Simulation summary

Sn₂SbPCl₂, two-dimensional crystal, on the lattice of Sn2AsPCl2 | r²SCAN+SOC | computed minimum vertical band gap 1.092 eV